Au2In (space group I4/mmm) / PET-OMAD-S (machine-learned potential) / G<sub>H</sub>: 9.80 GPa / VRH Young's modulus: 28.51 GPa / c<sub>11</sub>: 101.8 GPa / c<sub>12</sub>: 92.81 GPa / c<sub>13</sub>: 100.5 GPa / c<sub>33</sub>: 215.6 GPa